Calculated properties

Formula, Symmetry, Functional, Remark, Excess enthalpy over a mechanical mixture of C2/m V2Al3 and C2/m V2Ga3 [meV/atom]
V-Al-Ga compound V4AlGa5, #1, LDA, doubtful: it includes the strain energy of another functional's geometry, -5.416